When interstitial hydrogen in amorphous InGaZnO4 quenched at 3 K/ps (168-atom sample no. 4) is calculated with DD-PBE0 (remark: a learned potential made the glass; the activation energy is too high, to judge by measurements), the long-range migration barrier from the lowest-energy site, charge state +1 is 1.26 eV.